Formula & Symmetry & System & Method & Remark & Result \\
\hline
α-Al2O3 & R-3c & zirconium–germanium defect pair (Zr_Al–Ge_Al), q = -2 & DFT-r2SCAN & - & Bader charge of O (mean over 3 atoms 2.0 Å from the defect's centre) -1.53 e; Bader charge of O (mean over 3 atoms 2.6 Å from the defect's centre) -1.61 e; Bader charge of Al (mean over 3 atoms 3.2 Å from the defect's centre) 2.52 e; Bader charge of O (mean over 3 atoms 3.3 Å from the defect's centre) -1.62 e; Bader charge of Al (one atom 3.9 Å from the defect's centre) 2.43 e; Bader charge of O (one atom 4.2 Å from the defect's centre) -1.70 e \\
bare monoclinic HfO2(001) & - & O atom (bonded to C, and to 2 Hf of the surface) of intact adsorbed CoCp(CO)2, coverage 0.95 per nm² & r²SCAN on r²SCAN+rVV10 geometries & the surface is metastable, as it has a lower form; a bond of the surface opens; less sure, as electrons probably drifted into a level that the hole pulls down & Bader charge of O (with the core hole, counting its charge) -0.77 e; adsorbate's gain of Bader electrons with the core hole (which overstates the charge transfer) 0.34 \\
hydroxylated m-ZrO2(-111) at a bridging OH coverage of 4.5 nm⁻² & - & surface O atom (bonded to 3 Zr, and to Hf of the adsorbate; 1.0 Å below the adsorbate-free surface's top heavy atom) beside the adsorbed product of the step O-Hf(NEtMe)3* + H2O → O-Hf(NEtMe)2(OH)* + HNEtMe (earlier: Hf(NEtMe)4 binds at O-H and loses NEtMe as HNEtMe), adsorbate coverage of 0.75 per nm² & r²SCAN on r²SCAN+rVV10 geometries & the product may have lower forms & Bader charge of O (ground state) -1.36 e; Bader charge of O (with the core hole, counting its charge) -0.84 e \\
α-quartz SiO2 & P3221 & N on O's site next to Zr on Si's site, charge +1 & DFT-r2SCAN & - & Bader charge of O (one atom 1.6 Å from the defect's centre) -0.98 e; Bader charge of O (one atom 2.1 Å from the defect's centre) -1.40 e; Bader charge of O (one atom 2.2 Å from the defect's centre) -1.42 e; Bader charge of Si (one atom 2.5 Å from the defect's centre) 3.17 e; Bader charge of O (one atom 2.7 Å from the defect's centre) -1.61 e; Bader charge of Si (one atom 3.2 Å from the defect's centre) 3.22 e \\